Compound, Symmetry, Case, Method, Remark, Result
1T-HfS2, P-3m1, "Ni on Hf's site, with the pure elements as reservoirs", HSE06 hybrid DFT, a hybrid suits this metal reservoir poorly; not checked against measurements, defect formation energy E^f for a mid-gap Fermi level 4.95 eV; thermodynamically stable charge state at E_F = E_VBM + E_g/2 -2 e; energy of formation for net charge 0 with the electron chemical potential at the VBM 5.65 eV; energy of formation for net charge -1 with the electron chemical potential at the VBM 6.15 eV; energy of formation for net charge -2 with the electron chemical potential at the VBM 6.81 eV
ordered ZnSe₀.₂₅S₀.₇₅, P-43m, "bismuth-for-sulfur substitution, ordered compound, μ_i set to the pure elements", r²SCAN with HSE06 band edges, not checked against measurements, defect formation energy E^f for a mid-gap Fermi level 3.89 eV; thermodynamically stable charge state at E_F = E_VBM + E_g/2 0.00 e
YAl3N4, Cm, "Er on Al's site, an ordered alloy, on the 2a site with 4 N neighbours at a mean 1.96 Å, with the pure elements as reservoirs", HSE06 hybrid DFT, the guest's 4f shell is frozen; not checked against measurements, defect formation energy E^f for a mid-gap Fermi level -0.36 eV; thermodynamically stable charge state at E_F = E_VBM + E_g/2 0.00 e; energy of formation for net charge 0 with the electron chemical potential at the VBM -0.36 eV
luzonite Ga₀.₇₅Al₀.₂₅As, P-43m, "silicon-for-arsenic substitution, ordered compound, μ_i set to the pure elements", r²SCAN with HSE06 band edges, not checked against measurements, defect formation energy E^f for a mid-gap Fermi level 1.34 eV; thermodynamically stable charge state at E_F = E_VBM + E_g/2 -1 e
CuAu-I Ga₀.₅Al₀.₅As, -, "manganese-for-aluminum substitution, ordered compound, μ_i set to the pure elements", r²SCAN with HSE06 band edges, not checked against measurements, defect formation energy E^f for a mid-gap Fermi level 0.84 eV; thermodynamically stable charge state at E_F = E_VBM + E_g/2 -1 e
ordered Mg₀.₅Zn₀.₅Se, P-4m2, "hafnium-for-zinc substitution, ordered compound, μ_i set to the pure elements", r²SCAN+rVV10 with HSE06 band edges, not checked against measurements, defect formation energy E^f for a mid-gap Fermi level -0.12 eV; thermodynamically stable charge state at E_F = E_VBM + E_g/2 2 e
Dy2O3, Ia-3, "interstitial Ag, with the pure elements as reservoirs", HSE06 hybrid DFT, a lower state may be missing; the guest's 4f shell is frozen; not checked against measurements, defect formation energy E^f for a mid-gap Fermi level 3.59 eV; thermodynamically stable charge state at E_F = E_VBM + E_g/2 1 e; energy of formation for net charge +3 with the electron chemical potential at the VBM -0.26 eV; energy of formation for net charge +2 with the electron chemical potential at the VBM 0.07 eV; energy of formation for net charge +1 with the electron chemical potential at the VBM 0.86 eV
rhombohedral BaTiO3, R3m, "Er on Ba's site, with the pure elements as reservoirs", rev-vdW-DF2 with HSE06 band edges, the guest's 4f shell is frozen; not checked against measurements, defect formation energy E^f for a mid-gap Fermi level -0.99 eV; thermodynamically stable charge state at E_F = E_VBM + E_g/2 1 e
GeAsSe, Pnna, "interstitial palladium atom, using elemental reference phases for the atomic chemical potentials", HSE06 hybrid DFT, a lower state may be missing; a hybrid suits this metal reservoir poorly; not checked against measurements, defect formation energy E^f for a mid-gap Fermi level 0.17 eV; thermodynamically stable charge state at E_F = E_VBM + E_g/2 0.00 e; energy of formation for net charge +2 with the electron chemical potential at the VBM -1.09 eV; energy of formation for net charge +1 with the electron chemical potential at the VBM -0.64 eV; energy of formation for net charge 0 with the electron chemical potential at the VBM 0.17 eV
paratellurite (TeO₂), -, "interstitial palladium atom, using elemental reference phases for the atomic chemical potentials", r²SCAN with HSE06 band edges, a lower state may be missing; not checked against measurements, defect formation energy E^f for a mid-gap Fermi level 2.40 eV; thermodynamically stable charge state at E_F = E_VBM + E_g/2 1 e
ordered Ga₀.₇₅Al₀.₂₅P, P-43m, "interstitial silicon atom, ordered compound, μ_i set to the pure elements", HSE06 hybrid DFT, a lower state may be missing; the guest may have taken a host atom's site; not checked against measurements, defect formation energy E^f for a mid-gap Fermi level 4.53 eV; thermodynamically stable charge state at E_F = E_VBM + E_g/2 0.00 e; energy of formation for net charge +4 with the electron chemical potential at the VBM 1.28 eV; energy of formation for net charge 0 with the electron chemical potential at the VBM 4.53 eV; energy of formation for net charge -2 with the electron chemical potential at the VBM 8.55 eV
ordered GeSe₀.₂₅S₀.₇₅, P-1, "interstitial nickel atom, ordered compound, μ_i set to the pure elements", HSE06 hybrid DFT, a lower state may be missing; a hybrid suits this metal reservoir poorly; not checked against measurements, defect formation energy E^f for a mid-gap Fermi level 0.55 eV; thermodynamically stable charge state at E_F = E_VBM + E_g/2 1 e; energy of formation for net charge +2 with the electron chemical potential at the VBM -0.66 eV; energy of formation for net charge +1 with the electron chemical potential at the VBM -0.27 eV; energy of formation for net charge 0 with the electron chemical potential at the VBM 0.65 eV; energy of formation for net charge -2 with the electron chemical potential at the VBM 3.47 eV
Pb2ZrTiO6, R3m, "Ru on Zr's site, with the pure elements as reservoirs", HSE06 hybrid DFT, a hybrid suits this metal reservoir poorly; not checked against measurements, defect formation energy E^f for a mid-gap Fermi level 7.80 eV; thermodynamically stable charge state at E_F = E_VBM + E_g/2 0.00 e; energy of formation for net charge +3 with the electron chemical potential at the VBM 5.64 eV; energy of formation for net charge +2 with the electron chemical potential at the VBM 5.90 eV; energy of formation for net charge +1 with the electron chemical potential at the VBM 6.25 eV; energy of formation for net charge 0 with the electron chemical potential at the VBM 7.80 eV
2H-MoSe2, P63/mmc, "Er on Mo's site, with the pure elements as reservoirs", r²SCAN+rVV10 with HSE06 band edges, the guest's 4f shell is frozen; not checked against measurements, defect formation energy E^f for a mid-gap Fermi level -0.26 eV; thermodynamically stable charge state at E_F = E_VBM + E_g/2 -1 e
ordered Ga₀.₂₅Al₀.₇₅P, P-43m, "interstitial tungsten atom, ordered compound, μ_i set to the pure elements", HSE06 hybrid DFT, a lower state may be missing; a hybrid suits this metal reservoir poorly; not checked against measurements, defect formation energy E^f for a mid-gap Fermi level 4.12 eV; thermodynamically stable charge state at E_F = E_VBM + E_g/2 1 e; energy of formation for net charge +3 with the electron chemical potential at the VBM 2.17 eV; energy of formation for net charge +2 with the electron chemical potential at the VBM 2.30 eV; energy of formation for net charge +1 with the electron chemical potential at the VBM 2.96 eV; energy of formation for net charge 0 with the electron chemical potential at the VBM 4.25 eV
ordered Ga₀.₅Al₀.₅Sb, P-4m2, "interstitial oxygen atom, ordered compound, μ_i set to the pure elements", rev-vdW-DF2 with HSE06 band edges, a lower state may be missing; not checked against measurements, defect formation energy E^f for a mid-gap Fermi level -1.97 eV; thermodynamically stable charge state at E_F = E_VBM + E_g/2 0.00 e
Aurivillius-phase SrBi2Ta2O9, Cmc21, "Mo on Ta's site, with the pure elements as reservoirs", rev-vdW-DF2 with HSE06 band edges, not checked against measurements, defect formation energy E^f for a mid-gap Fermi level 2.70 eV; thermodynamically stable charge state at E_F = E_VBM + E_g/2 1 e
Al2SbAs, P-4m2, "Nb on Al's site, an ordered alloy, with the pure elements as reservoirs", rev-vdW-DF2 with HSE06 band edges, not checked against measurements, defect formation energy E^f for a mid-gap Fermi level 2.49 eV; thermodynamically stable charge state at E_F = E_VBM + E_g/2 0.00 e
rhombohedral Bi₂Te₃, -, "interstitial lithium atom, using elemental reference phases for the atomic chemical potentials", rev-vdW-DF2 with HSE06 band edges, a lower state may be missing; not checked against measurements, defect formation energy E^f for a mid-gap Fermi level -1.29 eV; thermodynamically stable charge state at E_F = E_VBM + E_g/2 1 e
BiSbTe₃, P2/m, "interstitial fluorine atom, ordered compound, μ_i set to the pure elements", HSE06 hybrid DFT, an unsure finite-size correction; a lower state may be missing; not checked against measurements, defect formation energy E^f for a mid-gap Fermi level -2.03 eV; thermodynamically stable charge state at E_F = E_VBM + E_g/2 -1 e; energy of formation for net charge +1 with the electron chemical potential at the VBM -1.95 eV; energy of formation for net charge -1 with the electron chemical potential at the VBM -1.71 eV
Si2CN4, Aea2, "Pt on C's site, with the pure elements as reservoirs", HSE06 hybrid DFT, a hybrid suits this metal reservoir poorly; not checked against measurements, defect formation energy E^f for a mid-gap Fermi level 4.93 eV; thermodynamically stable charge state at E_F = E_VBM + E_g/2 0.00 e; energy of formation for net charge +1 with the electron chemical potential at the VBM 4.55 eV; energy of formation for net charge 0 with the electron chemical potential at the VBM 4.93 eV; energy of formation for net charge -1 with the electron chemical potential at the VBM 8.02 eV; energy of formation for net charge -2 with the electron chemical potential at the VBM 11.89 eV
Al4Sb3As, P-43m, "Bi on Al's site, an ordered alloy, with the pure elements as reservoirs", r²SCAN+rVV10 with HSE06 band edges, not checked against measurements, defect formation energy E^f for a mid-gap Fermi level 1.80 eV; thermodynamically stable charge state at E_F = E_VBM + E_g/2 0.00 e
anosovite-type Ta₃N₅, -, "interstitial gold atom, using elemental reference phases for the atomic chemical potentials", rev-vdW-DF2 with HSE06 band edges, a lower state may be missing; not checked against measurements, defect formation energy E^f for a mid-gap Fermi level 1.75 eV; thermodynamically stable charge state at E_F = E_VBM + E_g/2 1 e
ordered GeSe₀.₇₅S₀.₂₅, P-1, "interstitial hydrogen atom, ordered compound, μ_i set to the pure elements", rev-vdW-DF2 with HSE06 band edges, a lower state may be missing; not checked against measurements, defect formation energy E^f for a mid-gap Fermi level 0.85 eV; thermodynamically stable charge state at E_F = E_VBM + E_g/2 1 e
cubic ZnTe, -, "interstitial lithium atom, using elemental reference phases for the atomic chemical potentials", rev-vdW-DF2 with HSE06 band edges, a lower state may be missing; not checked against measurements, defect formation energy E^f for a mid-gap Fermi level -0.43 eV; thermodynamically stable charge state at E_F = E_VBM + E_g/2 1 e
ordered In₀.₂₅Al₀.₇₅P, P-43m, "tin-for-aluminum substitution, ordered compound, μ_i set to the pure elements", HSE06 hybrid DFT, a lower state may be missing; not checked against measurements, defect formation energy E^f for a mid-gap Fermi level 1.46 eV; thermodynamically stable charge state at E_F = E_VBM + E_g/2 1 e; energy of formation for net charge +1 with the electron chemical potential at the VBM 0.26 eV
rutile GeO₂, -, "iridium-for-germanium substitution, using elemental reference phases for the atomic chemical potentials", r²SCAN with HSE06 band edges, not checked against measurements, defect formation energy E^f for a mid-gap Fermi level 3.29 eV; thermodynamically stable charge state at E_F = E_VBM + E_g/2 0.00 e
ordered Mg₀.₇₅Cd₀.₂₅Te, P-43m, "germanium-for-magnesium substitution, ordered compound, μ_i set to the pure elements", HSE06 hybrid DFT, not checked against measurements, defect formation energy E^f for a mid-gap Fermi level 2.79 eV; thermodynamically stable charge state at E_F = E_VBM + E_g/2 0.00 e; energy of formation for net charge +2 with the electron chemical potential at the VBM 0.93 eV; energy of formation for net charge +1 with the electron chemical potential at the VBM 1.69 eV; energy of formation for net charge 0 with the electron chemical potential at the VBM 2.79 eV
zinc-blende InSb, F-43m, "bismuth-for-antimony substitution, using elemental reference phases for the atomic chemical potentials", r²SCAN+rVV10 with HSE06 band edges, an unsure finite-size correction; not checked against measurements, defect formation energy E^f for a mid-gap Fermi level 0.36 eV; thermodynamically stable charge state at E_F = E_VBM + E_g/2 0.00 e
HfZrO4, P-1, "Ba on Zr's site, an ordered alloy, with the pure elements as reservoirs", HSE06 hybrid DFT, a hybrid suits this metal reservoir poorly; not checked against measurements, defect formation energy E^f for a mid-gap Fermi level 6.74 eV; thermodynamically stable charge state at E_F = E_VBM + E_g/2 -2 e; energy of formation for net charge +4 with the electron chemical potential at the VBM 5.27 eV; energy of formation for net charge 0 with the electron chemical potential at the VBM 8.95 eV; energy of formation for net charge -2 with the electron chemical potential at the VBM 12.19 eV
alpha-Sb₂Te₃, -, "platinum-for-antimony substitution, using elemental reference phases for the atomic chemical potentials", r²SCAN+rVV10 with HSE06 band edges, an unsure finite-size correction; a lower state may be missing; not checked against measurements, defect formation energy E^f for a mid-gap Fermi level 0.29 eV; thermodynamically stable charge state at E_F = E_VBM + E_g/2 -1 e
ordered Mg₀.₂₅Zn₀.₇₅Se, P-43m, "carbon-for-zinc substitution, ordered compound, μ_i set to the pure elements", rev-vdW-DF2 with HSE06 band edges, not checked against measurements, defect formation energy E^f for a mid-gap Fermi level 6.11 eV; thermodynamically stable charge state at E_F = E_VBM + E_g/2 0.00 e